Calculated properties

Compound & System & Theory & Remark & Result \\
\hline
amorphous SiO2 with 4.1 OH per nm² & etch step (*O)2SiF2 + HCl(g) + NH3(g) → (*O)SiClF2 + *OH + NH3(g) (HCl breaking the Si-O back bond, with NH3 as the proton's relay; once the site has reacted with 1 HF), at the Si that starts bonded to F at 1.57, F at 1.58, O at 1.60 and O at 1.61 Å, whose 1.61 Å bond breaks, 1.45 nm² cell & r²SCAN+rVV10 & one patch of a glass that a learned potential made; one site of one small amorphous model; the saddle covers only a later part of the step; the surface is metastable, as it has a lower form & Si-Cl distance at the transition state (a bond that the reaction forms) 2.07 Å; N-H distance at the transition state (a bond that the reaction forms) 1.02 Å; O-H distance at the transition state (a bond that the reaction forms) 1.05 Å; Cl-H distance at the transition state (a bond that the reaction breaks) 6.89 Å; N-H distance at the transition state (a bond that the reaction breaks) 1.56 Å; Si-O distance at the transition state (a bond that the reaction breaks) 2.43 Å \\
Si(100)-(2×1), with one OH and one H on each dimer, and every OH on the same side of the row & etch step (*Si)2(*SiH)Si(OH) + HCl(g) → (*Si)2SiCl(OH) + *SiH2 (HCl breaking the Si-Si dimer bond), 1.18 nm² cell & r²SCAN+rVV10 & - & Si-Cl distance at the transition state (a bond that the reaction forms) 3.17 Å; Si-H distance at the transition state (a bond that the reaction forms) 1.78 Å; Cl-H distance at the transition state (a bond that the reaction breaks) 1.79 Å; Si-Si distance at the transition state (a bond that the reaction breaks) 2.77 Å; lower bound on the transition state's imaginary frequency 680 cm-1 \\
TiN (100), bare & reaction Si(nPr)Cl3 → Si(nPr)Cl2* + Cl* (Si(nPr)Cl3 = trichloro(propyl)silane), 1.16 nm² cell & r²SCAN+rVV10 & - & Si-Cl distance at the transition state (a bond that the reaction breaks) 3.44 Å; lower bound on the transition state's imaginary frequency 42 cm-1; zero-point correction to the transition-state energy (relative to the separated reactants) 0.01 eV \\